Computed values

[DFT-r2SCAN] hexagonal Hf₃Zr₃GaSb₂(10-10) in #189, 13.0 Å film: calculated band gap = 0.00 eV